DFT (PBEsol) predicts that a (001)-oriented surface of neodymium phosphide (NdP$_{5}$) [P2$_{1}$/m] (5.2 Å thick) (remark: doubtful: the result may owe much to the strain of another method's geometry) has a surface energy γ of 0.86 J/m².

TM predicts that the neutral C self-interstitial (C$_{i}$) in nickel indium carbide (Ni$_{6}$In$_{2}$C) [Fm$\bar{3}$m] (36-atom supercell) has an electronic density of states near the Fermi level (within about 0.4 eV) of 0.574 states/eV per atom.

DFT (r2SCAN) predicts that strontium indium aluminum germanide (SrInAlGe$_{2}$) [P3m1] has a cell volume per atom of 25.0 Å^3/atom.

PET-OMAD-S (machine-learned potential) gives intermetallic LaYRhCu [F$\bar{4}$3m] a formation enthalpy of -0.46 eV per atom.

hybrid DFT (HSE06) predicts that AcZnAsO [P4/nmm] has a cell volume per atom of 20.4 Å^3/atom.

vdW-DF-cx gives intermetallic Ta$_{3}$NbPt$_{5}$ [Imm2] an electronic density of states near the Fermi level (within about 0.4 eV) of 0.887 states/eV per atom.

DFT (r2SCAN) gives Ni2Si [P-62m] an electronic density of states near the Fermi level (within about 0.4 eV) of 0.415 states/eV per atom.

vdW-DF2 gives a substitutional Zn impurity at the B site (next to 3 N) in orthorhombic B5N4As [Imm2] (x_Zn = 10%) an electronic density of states near the Fermi level (within about 0.4 eV) of 0.024 states/eV per atom.